DFT results

- Ge, vacancy–Li defect pair (v(Ge)–Liᵢ): HSE06 (remark: the atom fills the vacancy) pairing energy (energy released on pairing) for v(Ge)[−1] + Liᵢ[+1] → (v(Ge)-Liᵢ)[0] 0.72 eV, pairing energy (energy released on pairing) for v(Ge)[−2] + Liᵢ[+1] → (v(Ge)-Liᵢ)[−1] 0.98 eV, pairing energy (energy released on pairing) for v(Ge)[−3] + Liᵢ[+1] → (v(Ge)-Liᵢ)[−2] 1.26 eV, pairing energy (energy released on pairing) for v(Ge)[−4] + Liᵢ[+1] → (v(Ge)-Liᵢ)[−3] 1.51 eV